The initial uptake of bis(ethylcyclopentadienyl)ruthenium after the inhibitor benzotriazole (100 Pa; a layer with a one-molecule gap in each cell wherever it stays) on clean TiN(100) vs. amorphous Si3N4 (4.3 NH2/nm², 4.3 NH/nm²) (precursor supplied at 10 Pa) was studied in transition-state theory on r2SCAN+rVV10 (no better than guessing on published processes) (remark: this method missed its lab check on sticking probabilities; first steps on ideal surfaces, not a film's selectivity; one patch of a glass that a learned potential made; the slab has a lower form; this approach missed its lab check on selectivity; uptake on TiN(100) may be too low), where its log10 of the uptake rate on TiN(100) over that on Si3N4 (150 °C) equals -11.6, its log10 of the uptake rate on TiN(100) over that on Si3N4 (250 °C) equals -9.3 and its log10 of the uptake rate on TiN(100) over that on Si3N4 (350 °C) equals -7.7.